First-principles data

When Sc3InS6 [#146] is calculated with r2SCAN, the V/N is 22 Å³ per atom.
When ZnInAsS [#160] is calculated with r2SCAN, the formation enthalpy is -0.6 eV/atom.
We ran BEEF-vdW on RuSiTe4 [#14] ((1+1) SL) and found that its V/N is 26 Å³ per atom.
We ran PBEsol on MgGeSbAs [#24] ((3+3) SL) and found that its V/N is 28 Å³ per atom.
When HfTiAg2 [P21/m] (2 + 2 superlattice) is calculated with LDA (remark: doubtful: the average over energy may be far from the value at the Fermi level itself, and can even change the other way), the D(E) averaged from about 0.4 eV below to about 0.4 eV above E_F is 0.550 states/eV per atom.
When GeSeS [#59] ((4+4) SL) is calculated with HSE06+D3(BJ), the calculated band-gap energy is 1.0 eV.
We ran PBEsol on FeNi4Pt [Amm2] and found that its spin polarisation of the electronic states near the Fermi level is -46.67 % and its largest on-site spin moment is 2.840 Bohr magnetons.
We ran r2SCAN on zinc-blende GeC [F-43m] and found that its V/N is 12 Å³ per atom.
We ran SCAN on Nb2SnSiAs2 [P-4m2] (1 + 1 superlattice) and found that its D(E) averaged from about 0.4 eV below to about 0.4 eV above E_F is 0.260 states/eV per atom.
We ran PET-OMAD-S (machine-learned potential) on In2GaAlSb4 [#8] and found that its bulk modulus is 45 GPa.
We ran HSE06 on Ca2HfTiSb4 [#11] ((2+2) SL) and found that its D(E) averaged from about 0.4 eV below to about 0.4 eV above E_F is 0.197 states/eV per atom.
We ran r2SCAN on SnGeSe4 [#17] ((2+2) SL) and found that its effective mass of electrons is 0.32 mₑ.